DFT results

Q: What does DFT-r2SCAN give for InAs (indium(III) arsenide) in F-43m (triaxial tension, σ_1 = σ_2 = σ_3) (remark: not checked against measurements)?
A: The ideal hydrostatic tensile strength (first maximum of the true stress) is 8.71 GPa, the average engineering linear strain at the stress maximum is 14 % and the ratio of theoretical strength to triaxial modulus 3B is 0.051.